Calculated properties

Ba4Bi2S in I4/mmm / r²SCAN+rVV10 shifted to the HSE06 gap / calculated onset energy in excess of the band gap E_g 0.16 eV / threshold energy for direct absorption of 10 per micrometer 1.44 eV / α_direct at λ = 589 nm 31 per μm / ideal solar cell efficiency for a 0.5 μm thick absorber with direct absorption only 27.9 %
In(SeH)Se in Cc / r²SCAN+rVV10 shifted to the HSE06 gap / calculated onset energy in excess of the band gap E_g 0.67 eV / threshold energy for direct absorption of 10 per micrometer 3.27 eV / α_direct at λ = 589 nm 0.86 per μm / ideal solar cell efficiency for a 0.5 μm thick absorber with direct absorption only 16.5 %